Computed values

BiTl2SbS4 (space group C2/m), +4.5% shear strain between [100] and [010]
functional: PBE
remark: doubtful: the gap is so narrow that the bands may be crossed or inverted
calculated smallest direct gap: 0.058 eV

C, 2D sheet, +1% uniaxial strain in its plane, at right angles to a shortest lattice vector, other dimensions held
functional: LDA
lowest optical phonon at the zone centre (negative if imaginary): 894.7 cm⁻¹

NbInP2I2 (space group P2/m), at 3 GPa
functional: PBE+D3(BJ)
longest distance from Nb to its first shell of neighbours: 2.432 Å
change in volume: -6.938 %

TaGaC2 (space group R3m)
functional: MACE-MPA-0 (machine-learned potential)
formation energy: 0.28 eV/atom

MnCo2Fe (space group C2/m)
functional: PBEsol
formation energy: 0.09 eV/atom

In2ScYN4 (space group Cm)
functional: r2SCAN
density: 6.757 g/cm³
mean distance to the nearest neighbour: 2.296 Å
lattice constant a: 11.00 Å
lattice constant b: 3.328 Å
lattice constant c: 5.710 Å
β of the conventional cell: 99.33 °

ZnFe2Se4 (space group Fd-3m), no spin
functional: PBE
energy relative to the ferromagnetic start: 55.37 meV per Fe atom

Ni2CoTiGe4 (space group Pm)
functional: PBEsol
remark: doubtful
lattice constant a: 5.407 Å
lattice constant b: 3.702 Å

Ga2CoMn3V2 (space group R3m)
functional: PBEsol
lattice constant a: 4.029 Å
lattice constant c: 19.77 Å
density: 8.335 g/cm³
mean distance to the nearest neighbour: 2.452 Å

Ga2Ni2O5 (space group P63/mmc)
functional: PBE+U
net magnetic moment: 0.45 μB/atom

SiO2 (space group I41/amd)
functional: SevenNet-0+D3(BJ) (machine-learned potential)
energy relative to the P41212 structure: 170.1 meV/atom

SnSi9 (space group I-4)
functional: SevenNet-0 (machine-learned potential)
lowest optical phonon at the zone centre (negative if imaginary): 114.5 cm⁻¹

Ga3As2Sb (space group F222), I-4m2 order
functional: PBEsol
volume: 24.6 Å³/atom

ZnMgO2 (space group R3m), -2.25% biaxial strain in the (10-10) plane, other dimensions held
functional: PBEsol
remark: without LO-TO splitting
highest zone-center phonon frequency: 578 cm-1

VCo2P2O9 (space group I4cm)
functional: PBE+U
volume: 13.4 Å³/atom

ReTaTe4 (space group P-6m2), at 4 GPa
functional: LDA
calculated band gap: 0.00 eV